Calculated properties

r²SCAN+rVV10 predicts that the reaction [C6H6N]* + GaCl3 → Cl* + [C6H6N]GaCl2 at a full inhibitor layer of aniline (bound by aniline + OH* → C6H6N* + H2O; 4.2 per nm²) on amorphous HfO2 surface bearing 6.7 OH groups per nm² (simulation cell cross-section 1.19 nm²) (remark: not checked against measurements; from a constrained structure, not a true saddle; one patch of a glass that a learned potential made; the top may be a constrained point on the way into the layer) has a transition-state energy relative to the separated reactants of -0.15 eV.

r²SCAN+rVV10 gives the reaction O-[C3H9Si]* + Ru(EtCp)2 → O-Ru(EtCp)* + [C3H9Si]EtCp (Ru(EtCp)2 = bis(ethylcyclopentadienyl)ruthenium) at a full inhibitor layer of (dimethylamino)trimethylsilane (bound by SiMe3(NMe2) + H* → SiC3H9* + C2H7N; 2.8 per nm²) on wz-CoO(0001) with 5.7 bridging OH nm⁻², as a model of the native oxide on cobalt (simulation cell cross-section 1.40 nm²) (remark: not checked against measurements; from a constrained structure, not a true saddle) a transition-state energy relative to the separated reactants of 5.74 eV and an ETS − EIS, with the adsorbed state as initial state (IS) of 6.34 eV.

r²SCAN+rVV10 predicts that the reaction Ru(tmm)(CO)3 → Ru(tmm)(CO)2* + CO* (Ru(tmm)(CO)3 = tricarbonyl(trimethylenemethane)ruthenium) at a full inhibitor layer of butyl(dimethylamino)dimethylsilane (bound by SiMe2(nBu)(NMe2) → SiC8H20N* + ½ H2; 1.3 per nm²), less one molecule per cell, on bare Cu(111) (1.48 nm² cell) (remark: not checked against measurements) has a transition-state energy relative to the separated reactants of -0.78 eV, an ETS − EIS, with the adsorbed state as initial state (IS) of 0.41 eV, a TS energy on the inhibited surface relative to that on the uninhibited surface, each at its best site of -0.15 eV and a reaction energy with the products still adsorbed, referenced to the separated reactants of -1.58 eV.

optB88-vdW//r²SCAN+rVV10 predicts that the reaction Hf(NMe2)4 → Hf(NMe2)3* + NMe2* (Hf(NMe2)4 = tetrakis(dimethylamido)hafnium) at a full inhibitor layer of (tert-butyl)(dimethylamino)dimethylsilane (bound by SiMe2(tBu)(NMe2) → SiC8H20N* + ½ H2; 2.0 per nm²) on clean W(110) surface (simulation cell cross-section 1.48 nm²) (remark: not checked against measurements; a higher saddle may lie on the way; the inhibitors move aside, over an unknown barrier) has a transition-state energy relative to the separated reactants of 2.47 eV, an ETS − EIS, with the adsorbed state as initial state (IS) of 3.43 eV and a TS energy on the inhibited surface relative to that on the uninhibited surface, each at its best site of 5.44 eV.